Calculated properties

1. monoclinic HfCaRb2Se4(010) surface (space group C2/m, no. 12), slab thickness = 8.1 Å: PBEsol theoretical band gap 2.16 eV
2. trigonal ordered W0.5Mo0.5Se1.75Te0.25 (space group P3m1, no. 156), neutral V_{Mo} (next to 6 Se), supercell of 36 atoms: HSEsol theoretical gap between filled and empty levels 0.000 eV, net spin moment of the cell 0.002 μB, largest spin moment on one atom 0.001 μB
3. Bi2Sb2STe5 (space group Cm), neutral Sb vacancy (site 1 of 2), 30-atom cell: rVV10 mean outward shift of the defect site's first shell of neighbours -0.065 Å, largest shift of a host atom 0.141 Å
4. rhombohedral Al2InScO6 (space group R3, no. 146), neutral V_{Al} (site 1 of 2), 40-atom cell, μi = μi(pure element): PET-OMat-S+D3(BJ) (machine-learned potential) formation energy 11.88 eV
5. Zr2Se2TeS, sheet: r2SCAN (remark: doubtful: it includes the strain energy of another functional's geometry) energy of mixing from ZrSeTe and ZrSeS as such sheets 3.846 meV/atom
6. monoclinic Ti2FeS4(001) surface (space group C2/m, no. 12), slab thickness = 15.0 Å: PBE (remark: doubtful) work function 5.04 eV
7. 1T-PtSe2, 2D sheet, 2 monolayers: MS2 ionization energy 4.98 eV
8. tetragonal GaNi2CeAs (space group I4mm, no. 107), neutral V_{Ce}, supercell of 25 atoms: PBEsol (remark: doubtful: the average over energy may be far from the value at the Fermi level itself, and can even change the other way) density of states within about 0.4 eV of the Fermi level 1.660 states/eV per atom
9. α-PbF2(001) surface, slab thickness = 11.5 Å: PBEsol surface energy 0.20 J/m2
10. In4AsSb3 (space group P-43m): r2SCAN (remark: doubtful: it includes the strain energy of another functional's geometry) formation energy -0.27 eV/atom
11. PdNiGeSi (space group P21/m), (001) surface, 12.0 Å film: PBE density of states within about 0.2 eV of the Fermi level 0.388 states/eV per atom
12. trigonal YLaO3(11-20) surface (space group P3m1, no. 156), slab thickness = 7.6 Å: HSE06@PBE ionization energy 5.35 eV